Computed values

gaseous Zr(GeH3)(NMe2)3, name: tris(dimethylamido)(germyl)zirconium | ωB97M-V//ωB97X-D3(BJ) | Ge 4p character of the orbital vacated on vertical ionization: 57 % | Zr 4d character of the orbital vacated on vertical ionization: 13 % | H 1s character of the orbital vacated on vertical ionization: 12 % | Ge 4s character of the orbital vacated on vertical ionization: 5 % | Zr 5s character of the orbital vacated on vertical ionization: 5 % | proportion of the orbital vacated on vertical ionisation lying outside the occupied shells of the free atoms: 4 %